Simulation summary

At the r2SCAN's bands fitted to HSE06's (with spin-orbit coupling) level, the rubidium copper oxide RbCuO2 [Cmcm, orthorhombic] shows a HSE06+SOC band gap of the bands used of 3.00 eV. According to r2SCAN's bands fitted to HSE06's (with spin-orbit coupling), the potassium silver selenide KAgSe [P4/nmm, tetragonal] has a HSE06+SOC band gap of the bands used of 1.34 eV. At the r2SCAN's bands fitted to HSE06's (with spin-orbit coupling) level, the actinium arsenide AcAs [Fm-3m, cubic] shows a HSE06+SOC band gap of the bands used of 0.27 eV. At the r2SCAN's bands fitted to HSE06's (with spin-orbit coupling) level, Sc2Se2S [Fddd] (temperature: 600, bands: hse06, carriers: electrons, doping: 19) shows a HSE06+SOC band gap of the bands used of 1.43 eV. According to r2SCAN's bands fitted to HSE06's (with spin-orbit coupling), natisite-type lithium titanosilicate has a HSE06+SOC band gap of the bands used of 5.23 eV. According to r2SCAN's bands fitted to HSE06's (with spin-orbit coupling), Sr5As3Cl [P63/mcm, hexagonal] has a HSE06+SOC band gap of the bands used of 1.16 eV. According to r2SCAN's bands fitted to HSE06's (with spin-orbit coupling), the lanthanum silver tin selenide La3AgSnSe7 [P63, hexagonal] has a HSE06+SOC band gap of the bands used of 2.11 eV. At the r2SCAN's bands fitted to HSE06's (with spin-orbit coupling) level, InSe (indium(II) selenide) [P63mc, hexagonal] (temperature: 600, bands: hse06, carriers: electrons, doping: 19) shows a HSE06+SOC band gap of the bands used of 1.14 eV.